DFT results

When NaZnAs in P4/nmm is calculated with PET-OMat-S (machine-learned potential), the ΔEf is -0.4 eV atom⁻¹.
When BaMgZn2Al2 in P-3m1 is calculated with DFT (PBEsol), the N(E) within ~0.2 eV of EF is 0.441 states/eV per atom, the Voigt–Reuss–Hill shear modulus is 30.13 GPa, the VRH-averaged elastic modulus E is 75.22 GPa, the elastic modulus C11 is 103.1 GPa, the elastic modulus C12 is 34.21 GPa and the elastic modulus C13 is 24.91 GPa.